Computed values

compound; symmetry; case; method; remark; result
Si (silicon); -; aluminum-vacancy complex (VSi–AlSi), charge 0, spin 1/2, about C2h symmetry, nucleus: Si with 4 Si at 2.34 to 2.36 Å, 2.36 Å from the atom with the most spin, mean of 4 alike; r²SCAN on HSE06 geometries; sensitive to the k-mesh; atomic spin population (Voronoi partitioning) 0.017 electrons
neutral Ne atom interacting with a neutral Zr atom in vacuum; -; different orbitals for different spins, lowest state found; scalar-relativistic Hartree-Fock; unlike r2SCAN's; "net number of unpaired spins at a separation of 1.3 Å 2; net number of unpaired spins at a separation of 1.4 Å 2; net number of unpaired spins at a separation of 1.5 Å 2"
single interstitial Ru atom in a-Ru₅₀Zr₅₀; -; inserted into the largest voids, then relaxed, average over sites; r²SCAN; a learned potential made the glass; "Bader partial charge of ruthenium at the transition state of the lowest-activation-energy hop -1.18 e; atomic volume of Ru from Bader analysis, saddle point of the easiest hop 20.8 Å^3; magnetic moment of Ru at the easiest hop's saddle 0.0 μ_B; nearest-neighbour distance of Ru at the saddle point of the lowest-barrier hop 2.50 Å"
NiSi (nickel monosilicide); Pnma; unsupported 0.84-nm-thick nanosheet with (001) faces, made, slab of 12 atomic layers cleaved to leave Si 0.59 Å above the underlying Ni plane on each face, upper face carrying an ordered array of 5.9 H adatoms per nm²; PBEsol on rescaled r²SCAN geometries; -; Fermi-level DOS normalized per conductor atom 0.418 states/(eV atom)